First-principles data

| Formula | Symmetry | Case | Functional | Remark | Result |
|---|---|---|---|---|---|
| ScInGaTiO6 | R3 | - | DFT (LDA) | - | density of states within about 0.2 eV of the Fermi level 0.538 states/eV per atom; spin polarisation near the Fermi level 90.80 %; largest spin moment on one atom 0.701 μB |
| Mg5PdIn2 | I4/mmm | +1% (001) biaxial strain | DFT (r2SCAN) | doubtful | density of states within about 0.2 eV of the Fermi level 0.309 states/eV per atom |